- AlCl3/W(110): detailed balance with unit sticking on rev-vdW-DF2 (remark: this method missed its lab check on binding energies; some starts fell apart, so it may be short-lived) log10 k_des(200 °C) in s⁻¹ -9.1, log10 k_des(300 °C) in s⁻¹ -4.7, log10 k_des(400 °C) in s⁻¹ -1.7